Simulation summary

1. tetragonal Ta₂V (space group #129): MS0 mean density of states in a window of roughly ±0.4 eV centred on E_F 1.384 states/eV per atom
2. rhombohedral GaIn₆Sb₇ (space group #160): BEEF-vdW mean density of states in a window of roughly ±0.4 eV centred on E_F 0.074 states/eV per atom
3. trigonal HfSe₁₀V₄ (space group #164): r2SCAN+rVV10 mean density of states in a window of roughly ±0.4 eV centred on E_F 0.542 states/eV per atom, spin polarisation in the vicinity of the Fermi level 77.96 %, maximum local spin moment 1.376 Bohr magnetons
4. cubic Al₈Co₃Ni (space group #221): HSE06 mean density of states in a window of roughly ±0.4 eV centred on E_F 0.445 states/eV per atom, E_mix (ref. CoAl₂ and NiAl₂, both Fm3̄m) -1.681 meV atom⁻¹
5. orthorhombic MgSi (space group #62): WC mean density of states in a window of roughly ±0.4 eV centred on E_F 0.296 states/eV per atom
6. rhombohedral Ge₁₁Sn₃ (space group #160): r2SCAN mean density of states in a window of roughly ±0.4 eV centred on E_F 0.051 states/eV per atom
7. orthorhombic NbSi₈W₃ (space group #47): PBEsol mean density of states in a window of roughly ±0.4 eV centred on E_F 0.221 states/eV per atom, G_H 175.1 GPa, Young's modulus (Voigt–Reuss–Hill average) 414.8 GPa, isotropic Poisson ratio (VRH) 0.184, longitudinal sound speed in the polycrystalline material 7.157 km s⁻¹, polycrystalline transverse sound velocity 4.452 km s⁻¹
8. orthorhombic Au₂CaMgZn (space group #22): WC mean density of states in a window of roughly ±0.4 eV centred on E_F 0.422 states/eV per atom
9. orthorhombic Mg₅Pd₃ScZn₃ (space group #44): HISS mean density of states in a window of roughly ±0.4 eV centred on E_F 0.309 states/eV per atom
10. orthorhombic Cr₃Ir₂PtZr₆ (space group #65): PBEsol (remark: doubtful: it relaxed to a cell whose proportions differ from the given one's by over 8%) mean density of states in a window of roughly ±0.4 eV centred on E_F 0.804 states/eV per atom, spin polarisation in the vicinity of the Fermi level -31.72 %, maximum zone-centre vibrational frequency of the computational cell 246.3 cm⁻¹, maximum local spin moment 0.966 Bohr magnetons, E_mix (ref. Zr₂CrPt and Zr₂CrIr, both P4/mmm) -0.864 meV atom⁻¹
11. tetragonal Gd₃OZr (space group #115): LDA (VWN) mean density of states in a window of roughly ±0.4 eV centred on E_F 1.125 states/eV per atom, maximum local spin moment 6.962 Bohr magnetons
12. trigonal Ge₂SnZr₃ (space group #156): HSE06 mean density of states in a window of roughly ±0.4 eV centred on E_F 0.498 states/eV per atom
13. CaY2Al9 (space group R-3m): revTPSS mean density of states in a window of roughly ±0.4 eV centred on E_F 0.471 states/eV per atom
14. LaYPd2 (space group Pm): optPBE-vdW mean density of states in a window of roughly ±0.4 eV centred on E_F 0.722 states/eV per atom
15. orthorhombic Ba₂InNa (space group #71): r2SCAN mean density of states in a window of roughly ±0.4 eV centred on E_F 0.906 states/eV per atom
16. orthorhombic As₂BaCoIr (space group #22): PBEsol (remark: doubtful: it relaxed to a cell whose proportions differ from the given one's by over 8%) mean density of states in a window of roughly ±0.4 eV centred on E_F 0.639 states/eV per atom, maximum zone-centre vibrational frequency of the computational cell 268.8 cm⁻¹, E_mix (ref. BaIr₂As₂ and BaCo₂As₂, both I4/mmm) 15.20 meV atom⁻¹